Calculated properties

compound	symmetry	case	method	result
Mg4CuAg3Sb4	P-43m	-	DFT (LDA)	DOS within ~0.4 eV of E_F 0.134 states/eV per atom; energy relative to the composition-weighted average of MgAgSb and MgCuSb in their F-43m forms 2.635 meV atom⁻¹
NbCrN	P4/nmm	+2% uniaxial strain along [001], other dimensions held	DFT-PBEsol	lowest optical-branch frequency at the BZ center (negative for an imaginary mode) 136.0 1/cm
Hg4As5P3	P1	-	DFT-r2SCAN	average distance from As to its 2 nearest neighbors 2.364 Å
GaAlIn2Sb4	Cm	-	DFT-PBEsol	mean atomic volume 31.6 Å³/atom
W6PtAl	Pm-3	-	PET-MAD-S 1.6 (machine-learned potential)	polycrystalline longitudinal sound velocity 4.897 km s⁻¹; polycrystalline transverse sound velocity 2.787 km s⁻¹; Debye temperature derived from elastic moduli 368.8 K
Sc4SnN2Se	P-6m2	on the lattice of Sc4SnC2Se	DFT (LDA)	DOS within ~0.2 eV of E_F 0.379 states/eV per atom
HgSc2SeTe3	P1	on the lattice of HgAl2SeTe3	B1WC	calculated minimum direct band gap 2.282 eV
InAl2N3	P-3m1	-	DFT-PBEsol	calculated minimum direct band gap 2.920 eV